| Compound | Space group | System | Theory | Remark | Result |
|---|---|---|---|---|---|
| vacuum-separated Hf0.5Zr0.5O2 (211) slab containing 5 cation planes and constructed from the antipolar orthorhombic structure (space group Pbca) | - | indexed on a 10.0 × 5.2 × 5.1 Å cell, Hf and Zr in alternate planes, with 8 H2O taken up on each face per 90 Å² cell | r2SCAN+rVV10 | not checked against measurements | surface stress along the 7.29 Å cell edge (tensile positive) 0.73 N/m; transverse surface stress (90° to the 7.29 Å cell axis, tensile > 0) 0.03 N/m; magnitude of the surface stress f_xy (x along the 7.29 Å cell edge) 0.06 N/m |
| amorphous InGaZnO4 (quenching rate = 3 K/ps) with one O atom replaced by Cl | - | at an O site originally bonded to Ga at 1.87 Å, Zn at 2.06 Å, In at 2.12 Å | HISS | a learned potential made the glass; not checked against measurements; one site in one model | Fermi level, counted upwards from the conduction band minimum, at which the ion takes two electrons and parts into a neutral O vacancy and a distant ion (charge +1) 0.43 eV |
| a free-standing (101) film of 8 cation layers cut from polar orthorhombic (Pca21) HfO2 | - | polar axis c, with 3 × (O replaced by 2 F) on each face per 36 Å² cell | LDA on r2SCAN+rVV10 geometries | not checked against measurements; includes the effect of the field from its faces' net charge; it may have no barrier to the lower form; only metastable | excess energy normalised to surface area, averaged over both sides, taking the crystal and free HF and H2O at 0 K as zero -0.805 J/m2; total energy referenced to the monoclinic (P21/c) bulk crystal and isolated HF and H2O at T = 0 K -179.9 meV per cation |
| Ge on W's site in amorphous W36Si14N50 | - | mean over sites | PBEsol on r2SCAN geometries | not checked against measurements; a learned potential made the glass; some hops end in hardly any well; the glass settled further at some sites; sites were chosen for an easy hop of the host's atom | energy barrier for hopping into an adjacent W vacancy 0.65 eV |
| C | Fd-3m | Si on C's site next to interstitial C, charge +1, spin 1/2, about Cs symmetry, nucleus: C with 3 C at 1.52 to 1.53 Å and 1 Si at 1.76 Å, 4.04 Å from the atom with the most spin | r2SCAN on HSE06 geometries | in a test radical the isotropic part was over 25% off the all-electron value | ¹³C Fermi contact term a 20.6 MHz; b(¹³C) (where A∥ = a + 2b) 2.91 MHz |
| single Al atom adsorbed at a close-packed step of Nb(110) | - | - | transition-state theory on PBEsol | the same calculation in r2SCAN+rVV10 missed its lab check on barriers | adatom jump rate per path on the terrace at 25 °C 1.2e+08 s⁻¹; adatom jump rate per path on the terrace at 100 °C 9.6e+08 s⁻¹; adatom jump rate per path on the terrace at 250 °C 9.8e+09 s⁻¹; adatom jump rate per path on the terrace at 400 °C 3.6e+10 s⁻¹ |
| hafnium diboride | P6/mmm | K diffusion by exchange with a vacancy, on Hf's site, paired with a vacancy of Hf | r2SCAN | - | Bader charge on K in the most stable configuration 0.50 e; μ(K) in the lowest-energy state 0 μ_B; ΔV_rel (ground state) 5.1 Å^3; shortest K–B interatomic distance in the most stable configuration 2.56 Å; shortest K–Hf interatomic distance in the most stable configuration 3.13 Å |
| polar orthorhombic (Pca21) ZrO2 with La on 3.12% of the cation sites, Sc on 3.12% of the cation sites and compensating vacancies on 1.56% of the O sites | - | stress-free, one quasi-random Zr30LaScO63 cell | r2SCAN+rVV10 | - | volume per cation site 34.13 Å^3; average polar anion displacement relative to the fluorite structure 0.280 Å |
| amorphous ternary oxide containing indium and gallium in a mole ratio of 2 to 1 | - | O atom (neighbours In at 2.05 Å (which has 5 O), In at 2.06 Å (5 O), In at 2.16 Å (6 O); 2.6 Å from the defect) at an O vacancy (charge +2; the missing O was bonded to 4 In; nearest metals In at 2.3 Å, In at 2.4 Å, In at 2.5 Å, In at 2.8 Å and In at 3.0 Å), 1 eV broadening, energy scale calibrated to ZnO's measured peak | r2SCAN with half a core hole | not checked against measurements; a learned potential made the glass | O K-edge XANES peak height (absolute cross section, peak 1 of 5) 0.95 Mb; peak absorption cross section at the oxygen K edge (2nd peak out of 5) 1.00 Mb; O K-edge NEXAFS cross section at the 3rd of 5 maxima 0.69 Mb; O K-edge NEXAFS peak height (absolute cross section, 4th of 5 peaks) 0.76 Mb; O K-edge NEXAFS peak height (absolute cross section, 5th of 5 peaks) 0.48 Mb |
| reaction Ir(EtCp)(chd)* + H* → Ir(chd)* + EtCpH* on Ir(211) | - | EtCpH: 1-ethylcyclopentadiene, chd: 1,3-cyclohexadiene | harmonic transition-state theory on optB88-vdW//rev-vdW-DF2 | the same calculation in rev-vdW-DF2 missed its lab check on barriers; close to its periodic image, so may depend on the cell's size; a lower path, on which other bonds change too, may exist; a much lower path may exist; only an estimate, as no saddle converged | log10 of the reverse reaction rate per site in s⁻¹ at unit coverages and 300 °C -14.3 |
| amorphous ternary oxide containing indium and zinc in a mole ratio of 1 to 3 | - | O atom (bonded to 1 In and 3 Zn at 1.92 to 2.16 Å), defect-free, quenched sample 6 | r2SCAN with semicore states | such values missed their lab check; a learned potential made the glass; the sign means little, as η is near 1 | NQCC C_Q for ¹⁷O 2.49 MHz |
| aqueous conversion of [Ca(C2H3O2)(OH)(H2O)4] (distorted capped octahedral, singlet, ligand bound by 2 carboxyl O) to [Ca(C2H3O2)(OH)(H2O)5] (capped trigonal prismatic, singlet, ligand bound by 1 carboxyl O) | - | balanced by liquid water; ligand, in any protonation state: acetate | PBE0-D3(BJ)/SMD//B3LYP-D4 with no outer waters | not checked against measurements | ΔG° at 25 °C 2.5 kJ mol⁻¹ |
| monoclinic zirconia | P21/c | F_O–F_i center, charge +1, spin 1/2, on the O site with 3 Zr at a mean 2.09 Å, about C1 symmetry, nucleus: O with 3 Zr at 2.06 to 2.16 Å, 2.45 Å from the atom with the most spin | HSE06 | - | principal component of A(¹⁷O) with the smallest absolute value -4.79 MHz; principal component of A(¹⁷O) with the second-largest magnitude -5.23 MHz; ¹⁷O principal hyperfine coupling constant (largest in magnitude) -54.4 MHz; core correction A_1c to the ¹⁷O Fermi-contact hyperfine coupling 13.9 MHz |
| gaseous Ru(Me-amd)2(CO) | - | name: carbonylbis(N,N'-dimethylacetamidinato)ruthenium | G0W0@ωB97X-D3(BJ)//ωB97X-D3(BJ) | not checked against measurements | binding energy of the occupied level numbered 25 from the HOMO, degenerate sets counted once 23.6 eV; binding energy of the occupied level numbered 26 from the HOMO, degenerate sets counted once 26.1 eV; binding energy of the occupied level numbered 27 from the HOMO, degenerate sets counted once 28.7 eV; binding energy of the occupied level numbered 28 from the HOMO, degenerate sets counted once 32.8 eV |
| AlP (F-43m) with O on 3.12% of the P sites (7.6×10²⁰ cm⁻³) | - | periodic array of neutral dopants, at the undoped r2SCAN lattice, site symmetry 3m, no spin-orbit coupling | LAK on r2SCAN geometries | not checked against measurements; one dopant per cell can't show mixed charge states | ratio of free-carrier concentration in the host bands to dopant concentration 0.00 |
| Ge(001)-(2×1), bare except at the reaction site | - | reaction SnH2* → SnH* + H* (decomposition of an adsorbed fragment; the group's H moves to a surface Ge atom that is two bonds from its site) bridging the two atoms of one dimer (Ge and Ge), 2.56 nm² cell | transition-state theory on HSE06-D3(BJ)//r2SCAN+rVV10 | r2SCAN+rVV10 missed its lab check on barriers | decadic logarithm of the kinetic constant for passing over the barrier, k in s⁻¹, at 300 °C 8.0; decadic logarithm of the kinetic constant for passing over the barrier, k in s⁻¹, at 400 °C 8.7; decadic logarithm of the kinetic constant for passing over the barrier, k in s⁻¹, at 500 °C 9.1 |
| α-cristobalite SiO2(101) with 4.9 single silanols per nm² | - | reaction O-AlMe2* + MeNH2 → O-AlMe(NHMe)* + CH4 (co-reactant's ligand exchange; following O-H* + AlMe3 → O-AlMe2* + CH4; the grafted Al is bonded to one O and one OH of the surface), 1.63 nm² cell | rev-vdW-DF2//r2SCAN+rVV10 | r2SCAN+rVV10 missed its lab check on barriers | E_act (adsorbed reactants → TS) 0.84 eV; saddle-point energy relative to the reactant asymptote -0.29 eV; E_a,rev (from adsorbed products) 0.26 eV |
| amorphous ternary oxide containing indium and zinc in a mole ratio of 1 to 2 | - | O atom (neighbours Zn at 1.93 Å (which has 4 O), Zn at 2.02 Å (4 O), In at 2.18 Å (6 O), In at 2.29 Å (4 O); 3.2 Å from the defect) at an O vacancy holding one H (charge -1; as H on metal; the missing O was bonded to 2 In and 2 Zn; nearest metals Zn at 1.9 Å, In at 2.1 Å, In at 2.3 Å, Zn at 2.7 Å and Zn at 3.2 Å) | HSE06 ΔSCF on r2SCAN geometries | not checked against measurements; a learned potential made the glass; it may ionize in a larger cell; metals trap two of the electrons, and in HSE06 such forms are almost never as stable as charge +1; without the cell's charged background, about 0.2 eV higher per unit of positive charge | oxygen 1s core-level binding energy minus its mean value in the film without defects -0.63 eV |
| regular aluminum–oxygen bond near the interface of amorphous Al2O3 on SnO(001) | - | 0.4 Å into the amorphous Al2O3 from interface 1, total charge 0, reaction: Al-O + HF → Al-F + H-O | r2SCAN+rVV10 | one path at one site in one model; the bonds that change differ from those named; an end point may not be fully relaxed; may include a change elsewhere in the stack; more than one step, with one saddle converged; HSE06 and r2SCAN have different tops; not checked against measurements | reverse energy barrier 1.49 eV |
| dissociation of adsorbed AlH(CH3)2 into adsorbed AlH(CH3) and CH3 on the Al/Co-terminated CoAl(110) surface bearing 6.6 Cl atoms per nm² | - | 0.91 nm² cell | harmonic transition-state theory on optB88-vdW//rev-vdW-DF2 | the same calculation in rev-vdW-DF2 missed its lab check on clean surfaces' barriers; the barrier may be too high, as the path starts above the reactants' lowest state; further bonds break past the saddle | log10 of the forward rate constant in s⁻¹ at 200 °C 6.5; log10 of the forward rate constant in s⁻¹ at 300 °C 7.4; log10 of the forward rate constant in s⁻¹ at 400 °C 8.0; log10 of the reactive sticking probability at 300 °C, assuming no blocking by the layer 0.0 |
| the aqueous conversion of [TiO(C2H4NO2)2(OH)]⁻ (distorted octahedral, singlet, ligand bound by 2 amine N and 2 carboxyl O) to [Ti(C2H4NO2)2(OH)3]⁻ (octahedral, singlet, ligand bound by 2 amine N and 1 carboxyl O) | - | balanced by liquid water; ligand, in any protonation state: glycinate | ωB97M-V/SMD//B3LYP-D4 with no outer waters | not checked against measurements | ΔG° at 25 °C 25.0 kJ mol⁻¹ |
| SiHCl3* dissociation to SiHCl2* and Cl* on the Ni/Si-terminated NiSi(111) surface at a preadsorbed CO coverage of 8.6 nm⁻² | - | 1.16 nm² cell | RPBE//rev-vdW-DF2 | the surface itself rearranges; the layer rearranges into a higher form than its reference, and a lower one may exist; the barrier may be too high, as the path starts above the reactants' lowest state; further bonds break past the saddle | E_a of the reverse step, with the products adsorbed apart as the reference 2.51 eV |
| amorphous ternary oxide containing indium and gallium in a mole ratio of 1 to 5 | - | O atom (neighbours Ga at 1.83 Å (which has 4 O), Ga at 1.86 Å (4 O), In at 2.07 Å (5 O)), defect-free, quenched sample 6, 1 eV broadening, energy scale calibrated to ZnO's measured peak | LAK with a full core hole on r2SCAN geometries | not checked against measurements; a learned potential made the glass | O K-edge XANES peak height (absolute cross section, peak 1 of 3) 1.12 Mb; peak absorption cross section at the oxygen K edge (2nd peak out of 3) 0.63 Mb; O K-edge NEXAFS cross section at the 3rd of 3 maxima 0.39 Mb |
| an SnS-type monolayer of PbSnS2 (Sn and S above, Pb and S below) | - | relaxed from a polar start | HSE06 on r2SCAN+rVV10 geometries | not checked against measurements | calculated band gap 2.09 eV |
| SiHCl3 adsorbed on Si-terminated MnP-type RhSi(011) (axes b < a < c) precovered with 3.8 CH2CHCH2 per nm² | - | 1.58 nm² cell | rev-vdW-DF2 | this method missed its lab check on clean surfaces; the layer has a lower arrangement that the search missed; it binds differently on the clean surface | change in adsorbate binding energy from the clean surface (positive = weakened, negative = strengthened) -0.02 eV |
| gallium nitride | - | Fe_Ga–Mg_Ga center, charge -1, spin 5/2, about Cs symmetry, nucleus: Ga with 4 N at 1.91 to 1.96 Å, 3.16 Å from the atom with the most spin, mean of 2 alike | HSE06 | the isotropic part lacks core polarization | smallest-magnitude principal value of the ⁶⁹Ga hyperfine tensor 6.81 MHz; intermediate-magnitude principal value of the ⁶⁹Ga hyperfine tensor 7.52 MHz; largest-magnitude principal value of the ⁶⁹Ga hyperfine tensor 11.2 MHz |
| gas-phase protolysis Ru(CH3)Cp(CO)2 + HCOOH → Ru(HCOO)(CH3)(CO)2 + CpH | - | - | transition-state theory with Eckart tunneling on ωB97M-V//ωB97X-D3(BJ) (ωB97X-V for some structures) | this method missed its lab check on rates; part of the path wasn't followed, so the barrier may be higher | common logarithm of the limiting high-pressure reaction probability per collision at 100 °C -26.2; common logarithm of the limiting high-pressure reaction probability per collision at 200 °C -21.9; common logarithm of the limiting high-pressure reaction probability per collision at 300 °C -19.1; common logarithm of the limiting high-pressure reaction probability per collision at 400 °C -17.0 |
| clean Rh(111) | - | surface Rh atom (bonded to 9 Rh, and to Ti of the adsorbate; level with the adsorbate-free surface's top heavy atom) beside intact adsorbed Ti(OMe)4, coverage 1.01 per nm² | r2SCAN+rVV10 | - | length of the shortest rhodium–rhodium bond 2.62 Å; largest bonded Rh–Rh distance 2.84 Å; r(Rh_surf–Ti_ads) 2.37 Å |
| wz-GaN:Be,Zr with 4.17% Be and 4.17% Zr as percentages of all cation sites | - | stress-free, one quasi-random Ga44Be2Zr2N48 cell | LDA | not checked against measurements | ε_11^S (static, ⊥ c) 10.12; ε_33^S (static) 11.35 |
| reaction AlH3(N(CH3)3)* → AlH2(N(CH3)3)* + H* on Al-terminated θ-CuAl2(001) precovered with 1.1 iPr-amd per nm² | - | 1.83 nm² cell, iPr-amd: N,N'-diisopropylacetamidinate | optB88-vdW//rev-vdW-DF2 | the same calculation in rev-vdW-DF2 missed its lab check on clean surfaces' barriers; the saddle is mainly another motion than the bond's breaking; the clean surface's cell may differ in width | coverage-induced shift of the transition-state energy from its clean-surface value, both relative to the gas phase 0.23 eV |
| clean W(110) | - | band of the skeletal bend at CH bonded to two C and Ru (the lower in wavenumber of 2 such; 2 modes per cell) at the reacting site after the step RuCp2 → Ru(C5H5)* + C5H5*, 1.1 nm² cell | rev-vdW-DF2 | not checked against measurements; the product may have lower forms | per-cell infrared absorption intensity for light polarized normal to the surface 0.0 km/mol |
| silicon | - | Au_Si–In_Si center, charge +1, spin 1/2, about Cs symmetry, nucleus: In with 3 Si at 2.54 to 2.55 Å and 1 Au at 2.73 Å, part of the defect, 4.03 Å from the atom with the most spin | HSE06 | the isotropic part lacks core polarization | smallest-magnitude principal value of the ¹¹⁵In hyperfine tensor -43.4 MHz; A(¹¹⁵In) principal value (second largest in magnitude) -78.5 MHz; largest-magnitude principal component of the indium-115 hyperfine interaction -83.6 MHz |